crystal, space group, case, experiment, theory, result
trigonal As2Mg3, -, -, "As2Mg3 (phase not stated): density = 3.148 g/cm³ (298 K, cubic)", r2SCAN+rVV10, density 3.52 g/cm³; energy above competing phases 20 meV/atom; cohesive energy 3.07 eV/atom
ordered Mg0.75Zn0.25Se, #31, -, -, r2SCAN, density 3.71 g/cm³; energy above competing phases 10 meV/atom; cohesive energy 3.40 eV/atom
S3Zr, #11, -, "density = 3.66 g/cm³ (monoclinic, 298 K)", optB86b-vdW, density 3.75 g/cm³; energy above competing phases -104 meV/atom
FeGa2Ni9, #123, -, -, r2SCAN, density 9.10 g/cm³; energy above competing phases -1 meV/atom; cohesive energy 4.58 eV/atom; states at Fermi level 0.46 per eV per atom
B4WY, #71, -, -, r2SCAN, density 8.72 g/cm³; energy above competing phases 224 meV/atom; cohesive energy 6.55 eV/atom; states at Fermi level 0.30 per eV per atom
BPd5, #14, -, -, r2SCAN, density 10.86 g/cm³; energy above competing phases -3 meV/atom; cohesive energy 4.68 eV/atom; states at Fermi level 0.31 per eV per atom
O9Sr2V3, #9, -, -, r2SCAN, density 4.23 g/cm³; energy above competing phases -3 meV/atom; cohesive energy 6.04 eV/atom
Mg3ZnTe4, I-42m, -, -, r2SCAN+rVV10, density 4.20 g/cm³; energy above competing phases 13 meV/atom; cohesive energy 3.04 eV/atom
Au4CaCd2, #139, -, -, r2SCAN, density 12.30 g/cm³; energy above competing phases -21 meV/atom; cohesive energy 3.05 eV/atom; states at Fermi level 0.27 per eV per atom
Ni16Sn15PO48, R3, -, -, r2SCAN+U, density 6.59 g/cm³; energy above competing phases 96 meV/atom; states at Fermi level 0.03 per eV per atom
MoN4Sc3, #13, -, -, r2SCAN, density 5.46 g/cm³; energy above competing phases -9 meV/atom; cohesive energy 6.38 eV/atom
ordered Mg0.8Hg0.2S, #36, -, -, r2SCAN, density 3.26 g/cm³; energy above competing phases 28 meV/atom; cohesive energy 3.57 eV/atom
Ge3LaNi5, #63, -, -, PBEsol, density 8.21 g/cm³; energy above competing phases 2 meV/atom; states at Fermi level 0.56 per eV per atom
Al16In8N23, #156, NM calculation, -, r2SCAN, density 4.82 g/cm³; cohesive energy 4.96 eV/atom; states at Fermi level 0.093 per eV per atom
Cu4O2P4Th3, #139, -, -, r2SCAN, density 8.78 g/cm³; energy above competing phases 59 meV/atom; cohesive energy 5.68 eV/atom; states at Fermi level 0.20 per eV per atom
CaLa2Sb2, P4/mbm, -, -, r2SCAN, density 5.71 g/cm³; energy above competing phases -6 meV/atom; cohesive energy 4.28 eV/atom; states at Fermi level 0.30 per eV per atom